DFT results

| Formula | Space group | Case | experiment | Method | Remark | Surface energy σ [J m-2] |
|---|---|---|---|---|---|---|
| reidite (ZrSiO4) | - | (001)-oriented surface, slab thickness = 8.0 Å | - | PET-OMAD-S+D3(BJ) (machine-learned potential) | - | 1.47 |
| (110)-oriented WMn2Sn surface | Fm-3m | slab thickness = 6.5 Å | - | r2SCAN | doubtful: it includes the strain energy of another functional's geometry | 2.35 |
| (110)-oriented L10 NiPt surface | P4/mmm | slab thickness = 7.7 Å | - | PBE | - | 2.02 |
| Al4P2AsSb | R3m | (11-20) surface, 8.1 Å film | - | revTPSS | doubtful: it includes the strain energy of another functional's geometry | 0.66 |
| (11-20)-oriented NaBeAs surface | P63/mmc | slab thickness = 7.6 Å | - | LAK | doubtful: it includes the strain energy of another functional's geometry | 0.89 |
| (110)-oriented zircon-type LuVO4 surface | I41/amd | slab thickness = 5.0 Å | - | SevenNet-0 (machine-learned potential) | - | 0.75 |
| Zr | Fm-3m | (001) surface, 6.8 Å film | Zr (α (hcp), P63/mmc): mean surface energy = 1.9 J/m² | LDA | doubtful: it includes the strain energy of another functional's geometry | 1.63 |
| (111)-oriented fcc Ni surface | - | slab thickness = 14.0 Å | Ni (Fm-3m): mean surface energy = 1.94 J/m² (at melting point, in vacuum, zero creep) | PBEsol | - | 2.31 |
| (100)-oriented GaSb surface | I-4m2 | slab thickness = 10.9 Å | - | PBE | - | 0.35 |
| (010)-oriented Ta2O5 surface | Cmmm | slab thickness = 13.1 Å | - | PBEsol | doubtful: it includes the strain energy of another functional's geometry | 0.78 |
| (110)-oriented tetragonal SiS2 surface | I-42d | slab thickness = 8.0 Å | - | PET-OMat-S+D3(BJ) (machine-learned potential) | - | 0.77 |
| RuO2 | Pa-3 | (110) surface, 3.4 Å film | - | PBEsol | - | 1.62 |